isolated slab with 6 metal-atom layers built from bulk ferroelectric Pca21 Hf0.5Zr0.5O2 in the (100) orientation, spontaneous polarization along c, Hf/Zr/Hf/Zr plane sequence, top and bottom surfaces each with 1 HF added per 26 Å²; r²SCAN+rVV10 (remark: not checked against measurements); mean distance from OH to its 2 neighboring cations at the surface with positive polarization charge: 2.16 angstrom; average Bader charge qB of OH bridging 2 cations on the positively polarised face: -0.68 e